First-principles data

At the PET-MAD-S 1.6 (machine-learned potential) level, Hg6S2Se3Te (Pm) shows an incompressibility of 47 GPa.
According to SevenNet-0 (machine-learned potential), Co13Rh3 (Cmm2) has an incompressibility of 212 GPa.